First-principles data

* Ag3SnSe3 in R-3, neutral Se_Sn, supercell of 28 atoms: r2SCAN mean outward shift of the defect site's first shell of neighbours -0.110 Å, largest shift of a host atom 0.163 Å